Simulation summary

According to HSE, the complex formed by C on the B site and the B vacancy in h-BN (at the measured lattice, charge 0, spin 1, about Cs symmetry, nucleus: B with 3 N at 1.40 to 1.45 Å, 1.4 Å from the atom with the most spin) (remark: not fully relaxed; in a test radical the isotropic part was over 25% off the all-electron value) has an isotropic ¹¹B hyperfine coupling a of -4.37 MHz and an axial ¹¹B hyperfine coupling b (A∥ = a + 2b) of 3.50 MHz.